Computed values

According to r2SCAN-D4//ωB97X-D3(BJ), the gas-phase dissociative electron attachment e⁻ + AsMe2(SMe) → AsMe2⁻ + SMe (remark: not checked against measurements) has a minimum energy thermochemically required for the reaction at 0 K of 1.95 eV.
According to CCSD(T)//ωB97X-D3(BJ), electron-impact cracking of MgI2 gas to MgI⁺ + I + 2e⁻ (remark: not checked against measurements) has a minimum energy thermochemically required for the reaction at 0 K of 10.77 eV.
At the ωB97M-V//ωB97X-D3(BJ) level, the gas-phase dissociative ionization e⁻ + SnH3(iPr) → SnH3⁺ + iPr + 2 e⁻ (remark: not checked against measurements) shows a minimum energy thermochemically required for the reaction at 0 K of 10.12 eV.
At the r2SCAN-D4//ωB97X-D3(BJ) level, the gas-phase dissociative ionization e⁻ + SiH3(NEtMe) → SiH3 + NEtMe⁺ (rearranged) + 2 e⁻ (remark: not checked against measurements) shows a minimum energy thermochemically required for the reaction at 0 K of 8.77 eV.
According to r2SCAN-D4//ωB97X-D3(BJ), the gas-phase dissociative ionization e⁻ + SiF(NMe2) → Si(NMe2) + F⁺ + 2 e⁻ (remark: not checked against measurements) has a minimum energy thermochemically required for the reaction at 0 K of 23.74 eV.
At the CCSD(T)//ωB97X-D3(BJ) level, the gas-phase dissociative electron attachment e⁻ + WO(OMe) → W(OMe) + O⁻ (remark: not checked against measurements; a ground state's spin is unsure) shows a minimum energy thermochemically required for the reaction at 0 K of 6.29 eV.
At the B2GP-PLYP-D3(BJ)//ωB97X-D3(BJ) level, the gas-phase dissociative ionization e⁻ + SbH2(NHMe) → SbH2⁺ + NHMe + 2 e⁻ (remark: not checked against measurements) shows a minimum energy thermochemically required for the reaction at 0 K of 10.91 eV.
According to PBE0-D3(BJ)//ωB97X-D3(BJ), the electron-induced ion-pair dissociation of gaseous SiCl2(OH2) into H2O⁺ and SiCl2⁻ (remark: not checked against measurements) has a minimum energy thermochemically required for the reaction at 0 K of 11.60 eV.